Calculated properties

crystal & space group & case & functional & calculated energy band gap [eV] \\
\hline
Ta3AlC2 & P63/mmc & - & DFT (r2SCAN) & 0.00 \\
YTeBr & Pmmn & - & hybrid DFT (HSE06) & 2.02 \\
RuCrP$_4$ & P2/m & - & hybrid DFT (HSE06) & 0.75 \\
AuTaTi$_2$ & Fm-3m & - & DFT (r2SCAN) & 0.00 \\
SrAs$_2$O$_6$ & P-31m & - & hybrid DFT (HSE06) & 5.67 \\
CuHf2Te6 & Pm & - & r2SCAN+rVV10 & 0.00 \\
ZrAsS & P4/nmm & - & DFT (r2SCAN) & 0.00 \\
Ge2TeSe & Cm & - & DFT (r2SCAN) & 0.61 \\
NiAc$_3$La & Pm-3m & - & DFT (r2SCAN) & 0.00 \\
Li$_4$H$_3$ & R-3m & - & rev-vdW-DF2 & 0.00 \\
La$_2$C$_2$Cl & C2/c & - & DFT (r2SCAN) & 0.00 \\
Ti$_2$BaNa$_2$N$_4$ & I4$_1$/acd & - & hybrid DFT (HSE06) & 2.80 \\
BiAlTeO6 & Pna21 & - & hybrid DFT (HSE06) & 4.59 \\
NaLiZnSe₂ & Amm2 & - & DD-r2SCANH with spin-orbit coupling & 3.34 \\
Ca$_3$AsCl$_3$ & I4$_1$32 & - & DFT (r2SCAN) & 2.17 \\
Cd$_7$Te$_6$Br$_2$ & P-4m2 & start: r²SCAN & GW (G0W0@r2SCAN) & 1.94 \\